Simulation summary

1. 4H-SiC, defect pair of a silicon-on-carbon antisite and a carbon monovacancy, 4H polytype, charge +1, spin 1/2, on the quasi-cubic site of C and the quasi-cubic site of C, about C1 symmetry, nucleus: C with 4 Si at 1.84 to 1.91 Å, 1.84 Å from the atom with the most spin: hybrid DFT (HSE06) carbon-13 contact hyperfine coupling 15.6 MHz, axial component b of the carbon-13 hyperfine tensor (A∥ = a + 2b) 3.50 MHz, atomic spin population (Voronoi partitioning) 0.035 electrons, site-projected net spin of s character (PAW sphere) 0.003 electrons, atomic p spin population ρ<sub>p</sub> (PAW sphere) 0.016 electrons